Calculated properties

[r2SCAN] La3CoSi3 (space group P-1): states at the Fermi level = 0.51 per eV per atom
[r2SCAN] Y3Mg3ZnAl2 (space group P-62m): states at the Fermi level = 0.47 per eV per atom
[r2SCAN] LaAu4In3 (space group R-3m): states at the Fermi level = 0.41 per eV per atom
[r2SCAN] Mg2Ag3Zn4 (space group C2/m): states at the Fermi level = 0.26 per eV per atom
[r2SCAN] Y3Rh7Si4 (space group C2/m): states at the Fermi level = 0.36 per eV per atom
[r2SCAN] YSc2Ni (space group Immm): states at the Fermi level = 1.12 per eV per atom
[r2SCAN] Pd9GaSn2 (space group P4/mmm): states at the Fermi level = 0.65 per eV per atom
[r2SCAN] ScPdAgAu (space group I-4m2): states at the Fermi level = 0.39 per eV per atom
[r2SCAN] ZrNi9In2 (space group R-3m): states at the Fermi level = 0.81 per eV per atom
[r2SCAN] YPd6Zn6 (space group Immm): states at the Fermi level = 0.38 per eV per atom
[r2SCAN] MgScHf2N4 (space group Imma): states at the Fermi level = 0.14 per eV per atom
[r2SCAN] Zr4Ir3Pd (space group Pm): states at the Fermi level = 0.74 per eV per atom
[r2SCAN] Ni2Ir (space group Cm): states at the Fermi level = 1.14 per eV per atom
[r2SCAN] YHf2Ni9 (space group R-3m): states at the Fermi level = 0.77 per eV per atom
[r2SCAN] RhAl8 (space group I4/mmm): states at the Fermi level = 0.50 per eV per atom
[r2SCAN] CeRhPbH2 (space group P63/mmc): states at the Fermi level = 0.66 per eV per atom